Q: What does rev-vdW-DF2 give for CCHCHCHCCHCHC on the (111) surface of rhodium precovered with 3.0 iodine atoms per nm² (surface cell area 1.01 nm²)?
A: The sum of net atomic Bader charges over the adsorbate is -0.86 e, the adsorption-induced work function change is -0.32 eV and the highest harmonic wavenumber of the adsorbate is 3081 cm^-1.

Task: estimate the PBEsol on HSE06 geometries result for the B-vacancy pair (B_Si–V_Si) in zinc-blende SiGe in F-43m, #216 (an ordered alloy, charge 0, spin 1/2, about Cs symmetry, nucleus: Ge with 3 Si at 2.40 to 2.41 Å, with the most spin) (remark: the isotropic part lacks core polarization).
Answer: a_iso(⁷³Ge) -127 MHz and b(⁷³Ge) (hyperfine tensor with A∥ = a + 2b) -12.6 MHz

Q: What does RPBE on r2SCAN geometries give for vacancy-assisted Mo migration in ScAl3 in Pm-3m, #221 (on the Al sublattice, in a pair with one Al vacancy) (remark: the same calculation in r2SCAN missed its lab check)?
A: The activation energy for diffusion with a frozen-in vacancy concentration is 1.79 eV.

Q: What does r2SCAN+rVV10 give for monoclinic P21/c HfO2 doped with 3.12% Sn on the cation sites (relaxed lattice parameters and positions (zero stress), one Hf31SnO64 SQS, no configurational averaging) (remark: not checked against measurements)?
A: The tr(ε_∞)/3 is 4.58.